DFT results

We ran LAK ΔSCF on r2SCAN geometries on a Ga atom (with a share of the trapped electrons; neighbours O at 1.88, 1.93 and 1.94 Å; nearest metal Zn at 2.40 Å; 1.53 Å from the defect) at an O vacancy holding one H (charge -1; as H on metal; the missing O was bonded to 2 In and 1 Zn; nearest metals Zn at 1.4 Å, Ga at 1.5 Å, In at 2.4 Å, Zn at 2.9 Å and Zn at 3.5 Å) in amorphous InGaZnO4 cooled from the melt at 3 K/ps (remark: not checked against measurements; a learned potential made the glass; metals trap two of the electrons, and in HSE06 such forms are almost never as stable as charge +1; without the cell's charged background, about 0.2 eV higher per unit of positive charge) and found that its gallium 2p core-level binding energy minus its mean value in the film without defects is -0.37 eV.
We ran LAK ΔSCF on r2SCAN geometries on the metal atom (of those within 4 Å) whose 1s level changes most at interstitial H (charge +1) in amorphous Ga2O3 (a-Ga2O3) (remark: not checked against measurements; a learned potential made the glass; without the cell's charged background, about 0.2 eV higher per unit of positive charge; some sites include a lasting rearrangement of the glass) and found that its Ga 2p ⟨ΔEb⟩ over 16 Ga sites (zero at the mean Ga binding energy of the film without defects) is 0.28 eV, its ΔEB(Ga 2p) relative to the Ga average in the defect-free film (minimum of 16 Ga sites) is -0.39 eV, its maximum ΔEB(Ga 2p) over 16 Ga-occupied sites, referenced to the mean for Ga in the defect-free film is 0.70 eV, its Ga 2p BE shift vs. the defect-free film's Ga mean (average of the 5 sites with 4 O as bonded neighbors) is 0.48 eV and its Ga 2p BE shift vs. the defect-free film's Ga mean (average of the 10 sites with 5 O as bonded neighbors) is 0.25 eV.